one Cu atom on free-standing monolayer 1T-PtSe2 with two Se vacancies, one in each face and as close as they can be / HSE06+rVV10 on r2SCAN+rVV10 geometries (remark: the same calculation in r2SCAN+rVV10 missed its lab check; may not be converged) / saddle-point energy for permeation relative to the free atom -2.65 eV / energy of the penetration transition state referenced to the adatom on the pristine sheet -0.93 eV
bixbyite indium oxide (space group #206), pair made of hydrogen at an interstitial site and a carbon substitutional on oxygen, charge state -1 / DFT-r2SCAN / q_Bader(O) averaged over 3 atoms 3.4 Å from the defect center -1.29 e / q_Bader(In) averaged over 2 atoms 3.4 Å from the defect center 1.92 e
amorphous In-Ga-Zn oxide (In:Ga:Zn = 3:1:2), In atom (neighbours O at 2.12, 2.17, 2.18, 2.22, 2.29 and 2.56 Å; nearest metal Zn at 3.09 Å; 3.07 Å from the defect) at interstitial H (charge 0; as H on metal; nearest metals In at 2.4 Å, Zn at 2.7 Å, Zn at 2.8 Å, Zn at 3.0 Å and In at 3.1 Å) / HSE06 on r2SCAN geometries (remark: a learned potential made the glass; the structure isn't a minimum in HSE06; this method's Ga and In couplings were 30 to 70% too small in two measured radicals; the isotropic part lacks core polarization; this form is never the stable one in HSE06) / ¹¹⁵In isotropic hyperfine coupling constant -27.2 MHz / principal hyperfine parameter A_ii of ¹¹⁵In (smallest in magnitude) -26.6 MHz / principal value of A(¹¹⁵In) with the second-largest magnitude -27.2 MHz / principal ¹¹⁵In hyperfine coupling constant of greatest magnitude -28.0 MHz
CsCl-type osmium monosilicide / DFT-HSE06 (remark: not checked against measurements) / ρ₀λ product (constant mean free path approximation) 15.5 ×10⁻¹⁶ Ω m²